| crystal | space group | functional | electrons per atom (filled shells, Si 3p) | band centre from the Fermi level (filled shells, Si 3p) [eV] |
|---|---|---|---|---|
| Y2NbRuSi2 | P-4m2 | r²SCAN | 3.0 | -2.90 |